Calculated properties

Crystal & Symmetry & Functional & W_adh with a sapphire (0001) substrate from r²SCAN [J/m²] \\
\hline
Li & Im-3m & r²SCAN & 2.09 \\